Formula, Theory, Remark, 0 K dissociation energy [eV]
gas-phase dissociation AlCl(NHtBu)⁺ (rearranged) → AlCl⁺ + NHtBu, ωB97M-V//ωB97X-D3(BJ), not checked against measurements, 4.91